Computed values

When CsRh3PbS2 [R-3m] is calculated with GGA-PBEsol, the energy of formation is -0.35 eV/atom.
We ran r²SCAN on cubic barium ruthenium hydride (Ba2RuH6) [Fm-3m] and found that its energy of formation is -0.67 eV/atom.
We ran r²SCAN on hexagonal Y-Ru compound Y5Ru3 [P6_3/mcm] and found that its energy of formation is -0.29 eV/atom.
When tetragonal Ti-Re-Zn compound Ti5Re2Zn [P4/mmm] is calculated with r²SCAN, the computed band gap is 0.00 eV.
We ran r²SCAN on tetragonal Ba-Tl-Ga compound BaTl2Ga2 [I4/mmm] and found that its density is 8.29 g/cm³, its energy above competing phases is 36 meV/atom, its cohesive energy is 2.76 eV/atom and its states at Fermi level is 0.24 per eV per atom.
When orthorhombic lithium calcium nitride (LiCaN) [Pnma] is calculated with r2SCAN, averaged at 300 K, the mean hole mass is 2.77 mₑ.
We ran r²SCAN on hexagonal scandium hafnium nitride (ScHf2N) [P6_3/mmc] and found that its density is 9.77 g/cm³, its energy above competing phases is 157 meV/atom, its cohesive energy is 6.33 eV/atom and its states at Fermi level is 0.75 per eV per atom.
We ran r²SCAN on orthorhombic SiN (silicon mononitride) [Pnnm] and found that its net moment is 0.00 μB/atom.